Simulation summary

an O vacancy with added 2 F near the interface of amorphous SiO2 on amorphous InGaZnO4 (model 2), 6.6 Å into the amorphous InGaZnO4 from interface 1 by HSE (remark: one site in one model; a nearby site is lower; a lower state of another sort isn't counted; a lower structure may be missing; not checked against measurements) → energy gained by binding 2 separate interstitial F atoms from 7.0 Å into a-InGaZnO4 (positive if bound), EF at the top of the a-InGaZnO4 valence band 3.86 eV